{"formula": "Al₂AsP", "sg": "P3m1", "case": "P3m1 ordering, 33% unlike pairs", "xc": "DFT (LDA)", "E_form [eV per atom]": -0.53}
{"formula": "niobium dioxide (NbO₂)", "sg": "Pbca", "case": "-2% (001) biaxial strain", "xc": "DFT-PBE", "longest O bond length in the first coordination shell [angstrom]": 2.193, "strain perpendicular to the (001) plane [%]": 1.802}